Calculations on the HoB12 (110) surface [Fm-3m] (terminated by half a plane of HoB2 over 5 B) with r²SCAN yield a work function of 3.64 eV. In experiments on HoB12 (phase not stated), the work function is 4.43 eV (compact sample, effective value at 1900 K, thermionic emission).